1. EuTmCuS₃ [#63]: DFT-r2SCAN Eu local moment (Tm 4f moments not included) 6.84 Bohr magnetons